Computed values

[r²SCAN+rVV10] GaBa₂AsO [P2₁/m]: energy above the ground-state hull = 67 meV per atom, cohesive energy = 4.36 eV atom⁻¹, ρ_calc = 5.38 g/cc
[DFT (r2SCAN)] Hf2CrIn [P4/mmm]: minimum hafnium–chromium bond distance d_min = 2.78 Å, minimum hafnium–indium bond distance d_min = 3.06 Å